Simulation summary

HfCuZn (#189), (101̄0)-oriented surface, slab thickness = 17.5 Å by DFT (PBEsol) → density of states within about 0.2 eV of the Fermi level 0.761 states/eV per atom
HfPdAgAl (#216), (110)-oriented surface, slab thickness = 9.1 Å by DFT (PBEsol) → density of states within about 0.2 eV of the Fermi level 0.586 states/eV per atom